Computed values

1. triclinic Cu2C3S3 [P-1, No. 2], Pt_{Cu} (site 3 of 3), 1-in-8 replacement: GGA-PBEsol substitution energy 0.65 eV
2. rhombohedral La8GeP3Te4 [R-3m, No. 166], Br_{Te} (site 1 of 2), 1-in-8 replacement: r2SCAN-L (remark: doubtful: it includes the strain energy of another functional's geometry) substitution energy 0.09 eV
3. monoclinic CaZrTi2O7 [C2, No. 5], N_{O} (site 3 of 4), 1-in-21 replacement: SevenNet-0+D3(BJ) (machine-learned potential) substitution energy 4.73 eV
4. tetragonal Zr2RhPt3Si4 [P-4m2, No. 115], Sc_{Zr}, 1-in-8 replacement: GGA-PBEsol substitution energy -0.22 eV
5. cubic MgTiFe4 [F-43m, No. 216], Ag_{Mg}, 1-in-4 replacement: r²SCAN (remark: doubtful) substitution energy 0.26 eV
6. epsilon-InSe [P-6m2], Sr substituting for In (site 2 of 2), 1 in 16: rVV10 substitution energy -0.63 eV
7. tetragonal Cu2CdGeTe4 [I-42m, No. 121], Mg_{Cd}, 1-in-4 replacement: HSE (remark: doubtful: it includes the strain energy of another functional's geometry) substitution energy -0.80 eV
8. delta′-Ti2N [I41/amd, No. 141], Si_{Ti}, 1-in-20 replacement: PET-OMAD-S (machine-learned potential) substitution energy 2.67 eV
9. rock-salt ScSe [Fm-3m], Mo substituting for Sc, 1 in 16: GGA-PBEsol (remark: doubtful) substitution energy 3.67 eV
10. CrMo2CN2 [P-6m2], P substituting for N, 1 in 8: MACE-MPA-0 (machine-learned potential) substitution energy 1.26 eV
11. rhombohedral Ti3MoC3N [R3m, No. 160], F_{C} (site 1 of 3), 1-in-12 replacement: r²SCAN substitution energy -2.64 eV
12. tetragonal TiSnTe4 [I-4, No. 82], Sb_{Sn}, 1-in-5 replacement: MACE-MPA-0 (machine-learned potential) substitution energy 0.61 eV